First-principles data

CuCdZn2O4 [P3m1] by DFT (r2SCAN) -> a 3.266 angstrom, lattice parameter c 11.07 angstrom
Sc4WRu5 [P4/mmm], neutral scandium-on-tungsten antisite (Sc_W), supercell size: 40 atoms by DFT (r2SCAN) -> mean outward relaxation of the nearest neighbours around the defect 0.046 angstrom, maximum host-atom displacement Δr_max 0.050 angstrom
YScSe2 [R3m], (11-20) face, d_slab = 9.6 Å by BEEF-vdW (remark: doubtful: it includes the strain energy of another functional's geometry) -> E_surf 0.94 J m-2
AgInTiS3 [Cmcm] by PET-MAD-S 1.6 (machine-learned potential) -> bulk modulus 57 GPa
BaNiO2 [Cmcm], (100) surface, 5.6 Å film by PBEsol+U (remark: doubtful: it includes the strain energy of another functional's geometry) -> E_surf 1.21 J m-2
CoPt2Ni [Pmm2], (110) face, d_slab = 4.3 Å by DFT (r2SCAN) -> density of electronic states g(E) within roughly 0.2 eV on either side of the Fermi level 0.975 states/eV per atom, spin polarisation of the electronic states near the Fermi level -60.66 %, highest spin moment of any atom 2.300 μ_B
ScTl2BiS4 [P2/m], cadmium incorporated on the bismuth sublattice (Cd_Bi), 1 in every 4 substituted by PET-OMAD-S (machine-learned potential) -> substitution energy E_sub 0.16 eV
Pt2Pd5 [C2/m], (001) face, d_slab = 6.1 Å by HSE12s -> work function φ 4.89 eV
ZrCuSn [P63mc], neutral Zr vacancy, 36-atom cell by vdW-DF3-opt2 -> density of electronic states g(E) within roughly 0.4 eV on either side of the Fermi level 0.404 states/eV per atom
CoNiCu2 [P3m1], (11-20) face, d_slab = 3.7 Å by DFT (r2SCAN) -> net magnetization 0.70 Bohr magnetons per atom
IrPtTe6 [R-3] by PET-OMat-S (machine-learned potential) -> elastic stiffness coefficient c44 30.17 GPa, Poisson's ratio νH in the Hill approximation 0.290, longitudinal sound velocity vl (polycrystalline) 3.492 km/s, polycrystalline shear wave velocity 1.897 km/s, elastic Debye temperature θD 212.7 K
Al5P4Sb [Cm], neutral P interstitial, 30-atom cell, from the pure elements by hybrid DFT (HSE06) (remark: doubtful: it includes the strain energy of another functional's geometry) -> ΔEf 3.04 eV
Zr2CoSi [Pmc21], (010) face, d_slab = 15.9 Å by MS-PBEl -> work function φ 3.62 eV
TaNb6Mo2 [C2/m], (100) face, d_slab = 4.9 Å by HSEsol -> work function φ 3.55 eV
nickel orthosilicate spinel, zirconium incorporated on the nickel sublattice (Zr_Ni), 1 in every 16 substituted by PBEsol+DMFT -> largest screened d-shell local moment in the paramagnetic phase 1.894 μ_B, largest equal-time local magnetic moment of any d shell 1.926 μ_B
RbMg4P2As [P4/mmm], neutral missing rubidium atom (v_Rb), 32-atom host supercell, chemical potentials taken from the elemental phases by DFT (r2SCAN) -> ΔEf 3.30 eV